VMn2Zn (space group P4/mmm, No. 123), neutral vanadium-on-Zn antisite defect, 32-atom cell, from the pure elements by r2SCAN (remark: doubtful) => defect formation energy -0.1 eV
Au3Cu5 (space group Cmmm, No. 65), Cu_{Au}× (next to 4 Au and 8 Cu), 32-atom cell by HSE12 => density of states within about 0.4 eV of the Fermi level 0.197 states/eV per atom
In3AlAs2Sb2 (11-20) surface (space group P3m1, No. 156), 10.9 Å film by r2SCAN => mean distance to the nearest neighbour 2.628 Å, distance between the film's outermost nuclei 9.835 Å, shortest distance between two atoms 2.395 Å
Pd3Nb6S17Br (space group Cm, No. 8) by optB88-vdW => density of states within about 0.4 eV of the Fermi level 0.186 states/eV per atom